Relaxed structures from a DFT study of the aqueous equilibrium [Sn(C2O4)(H2O)2] ⇌ [Sn(C2O4)(OH)(H2O)]⁻ + H⁺; ligand, in any protonation state: oxalate

They can include metastable forms and fragments. Learned potentials proposed many of the starting structures.

A dissolved species (2 C, 1 H, 5 O and 1 Sn atoms, charge -1, singlet), relaxed in B3LYP-D4 in a continuum of water:
9
pbc="F F F"
Sn -1.507 0.453 -1.136
O 2.558 -0.45 -0.246
C 1.335 -0.346 -0.357
O 0.727 0.471 -1.141
C 0.405 -1.269 0.508
O 0.913 -2.082 1.281
O -0.858 -1.099 0.333
O -1.433 1.831 0.419
H -2.139 2.492 0.338

A dissolved species (2 C, 3 H, 6 O and 1 Sn atoms, charge -1, singlet), relaxed in B3LYP-D4 in a continuum of water:
12
pbc="F F F"
Sn 0.441 0.82 -1.201
O 0.62 -0.577 0.558
C 0.522 -0.099 1.745
O 0.607 -0.758 2.785
C 0.279 1.45 1.837
O 0.197 2.062 0.716
O 0.185 1.975 2.952
O 0.114 -1.641 -2.288
O -1.64 0.687 -1.098
H 0.981 -2.047 -2.453
H -2.006 0.344 -1.928
H -0.3 -2.216 -1.625

A dissolved species (2 C, 3 H, 6 O and 1 Sn atoms, charge -1, singlet), relaxed in B3LYP-D4 in a continuum of water:
12
pbc="F F F"
Sn 1.045 -0.113 -1.065
O -0.359 -0.917 0.498
C -1.618 -0.947 0.251
O -2.483 -1.375 1.02
C -2.049 -0.389 -1.153
O -1.095 0.039 -1.89
O -3.247 -0.396 -1.456
O 2.437 -0.319 1.233
O 0.682 1.839 -0.413
H 3.252 0.206 1.175
H 1.928 0.1 1.946
H 1.508 2.272 -0.145

A dissolved species with 12 outer waters (2 C, 27 H, 18 O and 1 Sn atoms, charge -1, singlet), relaxed in B3LYP-D4 in a continuum of water:
48
pbc="F F F"
Sn 2.71 0.68 -0.362
O 1.065 -0.211 0.822
C 0.2 -0.993 0.298
O -0.673 -1.603 0.925
C 0.294 -1.166 -1.252
O 1.276 -0.578 -1.807
O -0.564 -1.851 -1.834
O 2.98 1.548 2.154
O 1.367 2.294 -0.608
H 3.79 2.065 2.286
H 2.217 2.194 2.224
H 1.767 3.033 -1.094
O -2.87 1.313 0.905
H -2.299 1.419 0.106
H -3.258 0.409 0.853
O -1.207 1.645 3.049
H -1.827 1.486 2.292
H -0.881 0.749 3.301
O 0.84 3.1 1.959
H 0.887 2.87 0.997
H 0.09 2.568 2.33
O -4.045 -1.203 0.898
H -3.687 -1.803 0.196
H -4.991 -1.125 0.703
O 2.494 -0.707 3.614
H 2.719 0.147 3.167
H 2.982 -0.706 4.45
O 1.038 0.102 -4.436
H 1.232 -0.139 -3.498
H 1.752 0.694 -4.715
O 3.152 -2.631 1.703
H 4.089 -2.844 1.818
H 2.96 -1.967 2.404
O -2.957 -2.868 -0.984
H -3.456 -2.894 -1.815
H -2.076 -2.494 -1.229
O -1.493 1.036 -3.876
H -0.589 0.772 -4.171
H -1.731 1.79 -4.435
O -1.235 1.839 -1.213
H -1.31 1.541 -2.147
H -0.27 1.983 -1.042
O -0.306 -0.947 3.634
H -0.465 -1.25 2.711
H 0.672 -0.867 3.69
O -0.25 -2.463 -4.548
H -0.38 -2.291 -3.588
H 0.247 -1.674 -4.834

A dissolved species with 12 outer waters (2 C, 25 H, 17 O and 1 Sn atoms, charge -1, singlet), relaxed in B3LYP-D4 in a continuum of water:
45
pbc="F F F"
Sn -2.937 1.696 -1.162
O -0.73 0.779 2.428
C -1.143 1.101 1.311
O -2.291 0.8 0.822
C -0.225 1.958 0.385
O -0.788 2.522 -0.595
O 0.991 2.025 0.664
O -1.655 0.42 -2.262
H -2.161 -0.16 -2.853
O 2.395 1.473 -1.783
H 1.67 1.577 -2.448
H 1.989 1.749 -0.937
O 2.49 -0.039 1.693
H 2.324 -0.175 2.638
H 1.851 0.66 1.421
O 3.3 3.712 0.874
H 2.423 3.302 0.751
H 3.9 2.935 0.938
O -1.133 -1.746 3.548
H -1.007 -0.81 3.284
H -0.633 -2.239 2.856
O 0.33 1.638 -3.594
H -0.423 1.172 -3.132
H 0.517 1.1 -4.377
O 2.39 -1.248 -1.648
H 2.546 -1.573 -2.547
H 2.461 -0.259 -1.715
O 4.802 1.336 1.119
H 4.016 0.776 1.337
H 5.105 1.014 0.257
O -2.822 -2.559 -0.502
H -1.89 -2.303 -0.656
H -2.986 -2.337 0.447
O -3.427 -1.515 1.966
H -3.147 -0.643 1.611
H -2.719 -1.721 2.619
O 0.19 -2.94 1.432
H -0.224 -3.783 1.195
H -0.023 -2.338 0.682
O -4.283 -0.393 -1.218
H -3.749 -1.21 -1.01
H -5.011 -0.388 -0.576
O -0.238 -1.352 -0.797
H 0.677 -1.366 -1.164
H -0.725 -0.647 -1.3

A dissolved species with 12 outer waters (2 C, 29 H, 19 O and 1 Sn atoms, charge -1, singlet), relaxed in B3LYP-D4 in a continuum of water:
51
pbc="F F F"
Sn 0.01 -0.096 -0.82
O -1.515 -0.231 0.83
C -2.746 0.006 0.602
O -3.662 -0.189 1.416
C -3.084 0.571 -0.82
O -2.077 0.71 -1.598
O -4.257 0.837 -1.1
O 1.211 -0.878 1.449
O 0.324 1.935 -0.304
H 2.174 -0.951 1.364
H 1.042 -0.161 2.126
H 1.194 2.062 0.136
O 0.909 1.15 -4.188
H 1.603 0.651 -3.702
H 0.719 1.945 -3.634
O -0.504 -3.028 1.626
H 0.184 -2.32 1.595
H -0.039 -3.835 1.89
O -0.822 -2.749 -3.18
H 0.13 -2.716 -3.005
H -1.038 -1.85 -3.54
O -2.464 -1.93 3.322
H -2.926 -1.305 2.719
H -1.797 -2.37 2.747
O 0.678 1.056 3.217
H 0.144 0.563 3.888
H 0.039 1.676 2.79
O 2.707 2.175 1.235
H 3.178 1.457 0.76
H 2.291 1.749 2.004
O -1.058 2.728 1.836
H -0.854 3.666 1.965
H -0.61 2.479 0.977
O -1.462 -0.253 -4.145
H -1.885 0.129 -3.349
H -0.601 0.233 -4.201
O -0.921 -0.359 4.949
H -1.483 -0.949 4.381
H -0.448 -0.961 5.544
O 0.267 3.315 -2.587
H 0.304 2.857 -1.698
H 0.957 3.994 -2.553
O -2.14 -3.177 -0.712
H -1.628 -2.992 -1.53
H -1.504 -3.1 0.028
O 2.881 -0.401 -2.933
H 2.446 -1.257 -2.799
H 3.214 -0.153 -2.041
O 3.961 0.265 -0.406
H 4.099 -0.583 0.045
H 4.858 0.585 -0.594
